DFT results

| Crystal | Symmetry | Theory | Result |
|---|---|---|---|
| Ag1 Br6 K5 | C2/m, No. 12 | r²SCAN+rVV10 shifted to the HSE06 gap | refractive index at long wavelengths 1.68; electronic permittivity 2.83; refractive index at 589 nm 1.71; birefringence at long wavelengths 0.003; birefringence at 589 nm 0.004; Abbe number 35 |
| SnBi3 | R-3m | r²SCAN+rVV10 | interband ε2 (3 eV) 6.1; interband ε2 (5 eV) 2.8 |
| AlP3 | R-3m | r2SCAN meta-GGA | states at the Fermi level per eV per atom of its element (Al 3p) 0.006; states at the Fermi level per eV per atom of its element (P 3p) 0.029 |
| YCu3Rh4O12 | Im-3 | HSE06 hybrid DFT | calculated least direct gap 1.22 eV; calculated band gap with spin-orbit coupling 1.14 eV; calculated least direct gap with spin-orbit coupling 1.14 eV |
| Ba1 Pt1 Si1 Sr1 | R3m, No. 160 | HSE06 hybrid DFT | calculated band gap 0.0 eV |
| In3 Pd12 Ti1 | P4/mmm, No. 123 | r2SCAN meta-GGA | plasma frequency 3.39 eV; rms Fermi velocity 3.33 ×10⁵ m/s; resistivity times mean free path 16.8 ×10⁻¹⁶ Ω m²; lowest plasma frequency 1.99 eV; highest plasma frequency 3.90 eV; resistivity times mean free path along best axis 13.5 ×10⁻¹⁶ Ω m² |
| Eu1 O8 Rb1 Se2 | C2/m, No. 12 | r2SCAN meta-GGA | magnetic moment 0.5 μB/atom |
| K1 P1 Rh2 Sb1 | I4mm, No. 107 | r2SCAN meta-GGA | field gradient Vzz (K) -1.08 ×10²¹ V/m²; field gradient's asymmetry (K) 0.00; quadrupole coupling size (K) 1.57 MHz; highest NQR line (K) 0.787 MHz; field gradient Vzz (Rh) 3.01 ×10²¹ V/m²; field gradient's asymmetry (Rh) 0.45 |
| Hf1 Ni1 Rh1 Ti1 | F-43m, No. 216 | r2SCAN meta-GGA | states at Fermi level with spin-orbit coupling 1.01 per eV per atom; cohesive energy with spin-orbit coupling 5.69 eV/atom |
| L21 Co2VSi | - | r2SCAN meta-GGA | reflectance (450 nm) 62 %; reflectance (550 nm) 50 %; reflectance (633 nm) 44 %; reflectance (650 nm) 43 % |
| In1 Sr4 Zn3 | Pmm2, No. 25 | r2SCAN meta-GGA | reflectance (450 nm) 50 %; reflectance (550 nm) 47 %; reflectance (633 nm) 57 %; reflectance (650 nm) 61 % |
| As2 Ce1 Pd3 | C2/m, No. 12 | r2SCAN meta-GGA | log moment slope with log volume 0.64; hydrostatic bulk modulus 123 GPa |